DFT results

SrNiO3 (space group R-3m) was studied in r²SCAN, where its net magnetization equals 0.00 μ_B/atom.
Ba<sub>2</sub>Cu<sub>2</sub>Cd<sub>2</sub>S<sub>5</sub> (space group C2/m) was studied in HSE, where its net magnetization equals 0.00 μ_B/atom.
ThUN<sub>2</sub> (space group I4<sub>1</sub>/amd) was studied in r²SCAN, where its net magnetization equals 0.00 μ_B/atom.
Cr<sub>2</sub>VMoO<sub>8</sub> (space group Imm2) was studied in r²SCAN+U, where its net magnetization equals 0.58 μ_B/atom.
Within r²SCAN, BaPa<sub>2</sub>O<sub>6</sub> (space group P6<sub>3</sub>/mmc) is found to have a net magnetization of 0.00 μ_B/atom.
Within r²SCAN, Ra<sub>2</sub>LaBiO<sub>6</sub> (space group I4/m) is found to have a net magnetization of 0.00 μ_B/atom.
Within r²SCAN, TiAs2 (space group Pnma) is found to have a net magnetization of 0.00 μ_B/atom.
BaSrInTaO<sub>6</sub> (space group I-4) was studied in r²SCAN, where its net magnetization equals 0.00 μ_B/atom.
MgVO(PO<sub>4</sub>) (space group C2/c) was studied in r²SCAN, where its net magnetization equals 0.00 μ_B/atom.
Within r²SCAN+U, Lu<sub>7</sub>Cr<sub>5</sub>O<sub>18</sub> (space group P2<sub>1</sub>/c) is found to have a net magnetization of 0.00 μ_B/atom.
Y<sub>2</sub>BrCl<sub>2</sub> (space group C2/m) was studied in HSEsol, where its net magnetization equals 0.00 μ_B/atom.
Within r²SCAN+rVV10, K<sub>2</sub>GdF<sub>5</sub> (space group Cmcm) is found to have a net magnetization of 0.00 μ_B/atom.
orthorhombic ZnSnN2 (space group Pna21) was studied in r²SCAN, where its net magnetization equals 0.00 μ_B/atom.
KAg4F4 (space group I4/m) was studied in r²SCAN, where its net magnetization equals 0.00 μ_B/atom.
IrTeBr (space group P2<sub>1</sub>/m) was studied in r²SCAN+D4, where its net magnetization equals 0.00 μ_B/atom.
LaMg3N3 (space group P63/m) was studied in r²SCAN, where its net magnetization equals 0.00 μ_B/atom.
Ti5Mo2C3N4 (space group R-3m) was studied in r²SCAN, where its net magnetization equals 0.00 μ_B/atom.
NaAgGa<sub>2</sub>O<sub>4</sub> (space group I-4) was studied in r²SCAN+rVV10, where its net magnetization equals 0.00 μ_B/atom.
Cs<sub>3</sub>BAsP (space group Cc) was studied in HSE, where its net magnetization equals 0.00 μ_B/atom.
Pd3Bi (space group I4/mmm) was studied in r²SCAN, where its net magnetization equals 0.00 μ_B/atom.
Within r²SCAN, K2Si2O5 (space group Cm) is found to have a net magnetization of 0.00 μ_B/atom.
Within r²SCAN, Li<sub>2</sub>NpN<sub>2</sub> (space group P-3m1) is found to have a net magnetization of 0.00 μ_B/atom.
Within HSE06+D3, BeBrCl (space group Cmc2<sub>1</sub>) is found to have a net magnetization of 0.00 μ_B/atom.
Within GGA-PBE, Hf<sub>7</sub>O<sub>8</sub>N<sub>4</sub> (space group P1) is found to have a net magnetization of 0.00 μ_B/atom.